First-principles data

Cl interstitial in 2:1:2 (In:Ga:Zn) amorphous In-Ga-Zn oxide, mean over sites; HISS (remark: a learned potential made the glass; not checked against measurements; a lower hop is often missed; one hop doesn't show how mobile it is); minimum hopping barrier E$_{b}$ of Cl in charge state -1: 1.42 eV
hydrogen interstitial (H_i) in amorphous Sn-Zn oxide with Sn:Zn = 1:1, mean over sites; HSE06 (relaxed in HSE06) (remark: a learned potential made the glass; not checked against measurements); lowest single-hop barrier for proton transfer to another O, charge +1: 0.69 eV
interstitial O in amorphous In-Zn oxide (In:Zn = 5:1), mean over sites; DFT-r2SCAN (remark: a learned potential made the glass; not checked against measurements; it may sooner change its charge at most sites; a lower hop is often missed); lowest single-hop barrier (charge -2, the spare oxide ion moves on): 0.85 eV; lowest single-hop barrier (charge 0, the O-O bond passes to another pair of O): 1.08 eV
H interstitial in 3:1:2 (In:Al:Zn) amorphous In-Al-Zn oxide, mean over sites; DD-PBE0 (remark: a learned potential made the glass; not checked against measurements; in r2SCAN it would probably ionise first at some sites); lowest single-jump barrier, M–H → M′–H, charge -1: 0.75 eV